Computed values

When W2MoSi in Ama2 (on the lattice of V2MoSi) is calculated with DFT (PBEsol), the electrical resistivity at 300 K is 9.1 μΩ cm. We ran BEEF-vdW on orthorhombic NbB in Pnma, no. 62 and found that its electronic density of states near the Fermi level (within about 0.2 eV) is 0.226 states/eV per atom.